- Hf0.5Zr0.5O2/SiO2 (IL)/Si(001), Hf atom (bonded to 5 O at 1.93 to 2.17 Å; 2.2 Å from the defect's centre; 0.8 Å into the amorphous SiO2 from the SiO2/Hf0.5Zr0.5O2 interface nearest the channel's lower face) at an O vacancy (charge 0; 0.8 Å into the amorphous SiO2 from the SiO2/Hf0.5Zr0.5O2 interface nearest the channel's lower face) in a stack: PBEsol ΔSCF on HSE06 geometries (remark: atoms' shifts narrowly missed their lab check; one small model of the interface; atoms move off their sites; without the defect, a final state kept from drawing electrons into an empty level; a final state kept from drawing electrons into an empty level; the frozen core made Hf's shifts 21% too large in test molecules) Hf 4f BE shift vs. the same atom without the defect -0.34 eV, Hf 4f initial-state shift referenced to the same atom without the defect -0.37 eV, core-hole screening contribution to the Hf 4f shift with respect to the same atom in the absence of the defect 0.03 eV
- near-interface interstitial H atom in the Al2SiO5-on-GaN(0001) stack, 3.3 Å into the amorphous Al2SiO5 from interface 2, the N face, (000-1), of GaN against Al2SiO5, bonded to 1 O at charge +1, bonded to 2 Al at charge -1, Fermi level at the VBM of GaN, against H2 molecules: HSE06 (remark: one site in one model; includes a wider rearrangement of the stack; not converged with the cell's size; not checked against measurements) formation energy, charge state -1 3.30 eV
- rock-salt PbSe, erbium incorporated on the lead sublattice: HSE06 + a hydrogenic model with r2SCAN's band mass (remark: spin-orbit coupling matters here, and is left out; this method missed its lab check; 4f levels left out) (+/0) thermodynamic transition level above the valence band edge 0.72 eV, (+/0) thermodynamic transition level below the conduction band edge 0.00 eV
- low quartz (silicon dioxide), complex of a F dopant on an O site and a H interstitial defect (F_O–H_i), net spin 1 μB at charge +1 and 0 μB at charge 0: DD-r2SCAN (remark: one charge is never the lowest (negative U); such values missed their lab check) structural relaxation energy of the q = +1 state from the atomic positions of the q = 0 state 2.46 eV, structural relaxation energy of the q = 0 state from the atomic positions of the q = +1 state 4.46 eV
- single aluminum adatom at a close-packed step of V(110): transition-state theory on PBEsol (remark: the same calculation in r2SCAN+rVV10 missed its lab check on barriers; the prefactor is assumed, and may be tenfold off) step-down rate per path via exchange with a step-edge atom at 25 °C 2.5e+09 s⁻¹, step-down rate per path via exchange with a step-edge atom at 100 °C 1e+10 s⁻¹, step-down rate per path via exchange with a step-edge atom at 250 °C 4.9e+10 s⁻¹, step-down rate per path via exchange with a step-edge atom at 400 °C 1.2e+11 s⁻¹
- cubic elemental silicon (Si) (Fd-3m, cubic), gallium interstitial at the Lomer edge dislocation, Burgers vector 1/2⟨110⟩, line along ⟨110⟩, glide plane (001), core structure: 5/7 ring, one defect per 15.4 Å of line: dielectric-dependent r2SCAN hybrid on r2SCAN geometries (remark: the same calculation in r2SCAN missed its lab check; the crystal between the cell's cores is strongly sheared) segregation energy to the dislocation for charge state +1, sign chosen so that positive means attraction 1.40 eV
- C at an interstitial site near the interface between (1-100)-oriented 4H-SiC and its SiO2 overlayer, 0.6 Å into the amorphous SiO2 from interface 2, bonded to 1 C + 1 O at charge +2, bonded to 1 C + 2 Si at charge -2: HISS (remark: one site in one model; one charge is only metastable; not converged with the cell's size; the same calculation in HSE06 missed its lab check) (-1/-2) charge transition level above the VBM of 4H-SiC 3.98 eV
- germanium dangling bond with three silicon neighbors near the interface between SiO2 and relaxed Si0.75Ge0.25(001), 0.5 Å into the Si0.75Ge0.25 from interface 2, total charge 0, reaction: Ge• + NH3 → Ge-NH2 + H: r2SCAN (remark: one path at one site in one model; the bonds that change differ from those named; the released atom ends up bonded, not free; the products have a lower arrangement; only H's modes are counted; not checked against measurements) zero-point energy contribution to the forward reaction barrier for hydrogen (¹H) -0.237 eV, zero-point vibrational energy (ZPVE) correction to the forward barrier height, deuterium case -0.168 eV, zero-point energy correction to the reverse barrier for hydrogen -0.070 eV, zero-point energy correction to the reverse barrier for deuterium -0.050 eV, ZPE correction to the reaction energy (H) -0.167 eV, zero-point energy correction to the reaction energy, with deuterium -0.118 eV
- phosphosilicate glass (P/Si molar ratio 0.125, simulated as Si32P4O74), reaction P-O + HBr → P-Br + H-O of one molecule with one P-O bond, at one 1.58 Å bond picked for a low transition state and for a low product, with the attacked P bonded to 4 O, and the leaving O to 1 P and 1 Si at an angle of 143° to the bond, before the molecule comes: r2SCAN+rVV10 (remark: the glass is a bond-switching model) Bader charge on P at the site of attack 3.77 e, Bader effective charge of the departing O atom -1.61 e
- orthorhombic titanium monosilicide (TiSi) (Pnma, orthorhombic), vacancy-mediated migration of Cr, on Ti's site, paired with a vacancy of Ti, axes b < c < a: RPBE on r2SCAN geometries (remark: not checked against measurements) binding energy of the solute–vacancy pair (positive values mean binding) 0.21 eV
- SiH3SiH2 adsorbed on Mo(321) precovered with 5.4 I per nm², 1.11 nm² cell: RPBE//rev-vdW-DF2 (remark: the same calculation in rev-vdW-DF2 missed its lab check on clean surfaces; an adsorbate has partly split; an adsorbed state may be short-lived) reaction energy of formation from gaseous SiH4 and gaseous H2 -0.26 eV, shift in adsorption energy vs. the clean surface (positive if weaker) 2.23 eV
- decomposition of adsorbed Ir(acac)3 to adsorbed Ir(acac)2 and adsorbed acetylacetonate on the iridium (111) surface precovered with 15.5 zinc atoms per square nanometer, 1.61 nm² cell, acac: acetylacetonate: optB88-vdW//rev-vdW-DF2 (remark: the same calculation in rev-vdW-DF2 missed its lab check on clean surfaces' barriers) energy barrier for the surface reaction from the adsorbed initial state 1.91 eV, transition-state level on the energy profile, with the gas-phase reactant as zero 1.20 eV
- IrSi (Pnma), Sb on Si's site: r2SCAN Bader charge on Sb 0.79 e, atomic magnetic moment of antimony 0 μ_B, trace of the relaxation volume tensor 9.3 Å3, nearest Sb–Ir separation 2.57 angstrom, nearest Sb–Si separation 2.84 angstrom
- gas-phase dissociative ionization e⁻ + GaCl2(hfac) → GaCl2⁺ + hfac + 2 e⁻, hfac: hexafluoroacetylacetonato: PBE0-D3(BJ)//ωB97X-D3(BJ) (remark: not checked against measurements) thermodynamic threshold energy at 0 K 12.47 eV
- beta-gallia, S dopant on an O site (S_O), charge +3, spin 1/2, on the O site with 3 Ga at a mean 1.91 Å, about C1 symmetry, nucleus: Ga with 5 O at 1.89 to 2.03 Å and 1 S at 2.51 Å, 2.51 Å from the atom with the most spin: DD-PBE0 on HSE06 geometries (remark: this charge is never the stable one; the sign means little, as η is near 1) ⁶⁹Ga nuclear quadrupole coupling eQV_zz/h -10.8 MHz
- diffusion of the pair of substitutional P and a vacancy on Al sites along the Σ11 (113)[1-10] symmetric tilt grain boundary in L12 Al3Sc: r2SCAN (remark: not checked against measurements) defect formation energy at the boundary minus that of the same defect in bulk Al3Sc -0.65 eV
- SiH2(SiH3)-H + CH3COOOH + HF reaction in water oxidizing the Si-H bond (silicon cluster model), 3 further explicit waters, etchant at 1 mol/L, its parts already together, an alternative to the lowest path found, multistep oxidation: LC-ωPBE-D3(BJ)/SMD//B3LYP-D4 (remark: this method missed its lab check) activation free energy at 25 °C (largest rise from the reactants or any earlier minimum) 154.2 kJ/mol
- shorted metal-ferroelectric-metal structure of Pca2_1 ZrO2(001) with W(110) as top and bottom electrodes, 8 cation planes thick, bcc W strained to fit the film, abrupt single-domain model, polarization counted from cubic fluorite, with 1/2 H added for each outermost cation at its top interface, polarized away from the top interface: PBEsol on r2SCAN+rVV10 geometries (remark: the same calculation in HSE06 missed its lab check) electron SBH at the interface on the tail side of the polarization vector 1.30 eV, electron barrier Φe at the interface with positive bound polarization charge 1.64 eV, Schottky barrier for holes ΦBp (P away from the contact) 2.55 eV, hole barrier Φh at the interface with positive bound polarization charge 2.21 eV
- the gas-phase ligand exchange Nb((CH3)3CN)(N(CH3)2)3 + SiH(CH3)3 → NbH((CH3)3CN)(N(CH3)2)2 + Si(CH3)3(N(CH3)2): ωB97X-D3(BJ) length of the reacting Nb–N bond in the first reactant 2.00 angstrom, Nb–N Mayer bond order in the first reactant (reacting bond) 0.85, Hirshfeld stockholder charge of the first reactant's niobium atom 0.78 e, reacting Si-H bond distance in reactant 2 1.49 angstrom, Mayer bond index for the Si-H bond that reacts in the second reactant 0.94, Hirshfeld charge of the silicon atom in the second reactant 0.36 e
- orthorhombic rhodium monosilicide (RhSi) (Pnma, orthorhombic), isolated [001] wire in vacuum, 0.84 nm in diameter,, 26 atoms per repeat, as Rh13Si13, 300 K, current along the wire: RPBE on rescaled r2SCAN geometries (remark: not checked against measurements; partly reconstructed from the ideal cut) ballistic Landauer conductance at μ − EF = -0.2 eV 2.54 G₀, ballistic Landauer conductance at μ − EF = -0.1 eV 2.87 G₀, ballistic Landauer conductance at μ − EF = +0.1 eV 2.00 G₀, ballistic Landauer conductance at μ − EF = +0.2 eV 1.21 G₀
- amorphous In-Ga oxide (In:Ga = 3:1), O atom (bonded to 3 In; 2.40 Å from the defect) at interstitial H (charge -1; as a hydroxyl; nearest metals In at 2.5 Å, Ga at 2.7 Å, In at 2.8 Å, In at 2.8 Å and In at 3.1 Å): r2SCAN (remark: not checked against measurements; a learned potential made the glass; metals trap two of the electrons, and in HSE06 such forms are almost never as stable as charge +1; without the cell's charged background, about 0.2 eV higher per unit of positive charge; with the core hole its sign may differ) O 1s binding energy shift in the initial-state approximation, relative to the O mean in the pristine film -0.24 eV, initial-state ΔBE(O 1s) vs. the same atom without the defect 0.13 eV
- corundum (aluminium oxide), Tc dopant on an Al site (Tc_Al), charge +1, spin 3/2, about C3 symmetry, nucleus: O with 3 Al at 1.86 to 2.01 Å and 1 Tc at 1.96 Å, 1.96 Å from the atom with the most spin, mean of 3 alike: HSE06 ¹⁷O Fermi contact term -1.73 MHz, anisotropic part b of the ¹⁷O hyperfine interaction (A∥ = a_iso + 2b) 3.22 MHz, integrated spin magnetization in the atom's Voronoi volume 0.112 electrons, s-orbital spin population in the atom's PAW sphere 0.001 electrons, spin-up minus spin-down p occupation in the atom's PAW sphere 0.059 electrons
- homogeneous gas-phase protolytic reaction between Ta(CH3O)2I3 and CH3OH producing Ta(CH3O)3I2 and HI: transition-state theory with Eckart tunneling on r2SCAN-D4//ωB97X-D3(BJ) (remark: the same calculation in ωB97M-V missed its lab check on rates; overstated, as the saddle lies below the reactants) log10 rate constant (cm3 molecule-1 s-1, 100 °C, high-P limit) -14.4, log10 rate constant (cm3 molecule-1 s-1, 200 °C, high-P limit) -14.5, log10 rate constant (cm3 molecule-1 s-1, 300 °C, high-P limit) -14.5, log10 rate constant (cm3 molecule-1 s-1, 400 °C, high-P limit) -14.5
- free-standing (100) slab of tetragonal (P42/nmc) Hf0.5Zr0.5O2 with 8 cation layers, indexed on a 3.6 × 3.6 × 5.2 Å cell, Hf and Zr in alternate planes, with 1 HCl taken up on each face per 37 Å² cell: one-shot HSE06 on r2SCAN+rVV10 orbitals and geometries (remark: not checked against measurements; the bare film is only metastable) reaction energy per HCl taken up by the bare film (negative if exothermic) -2.580 eV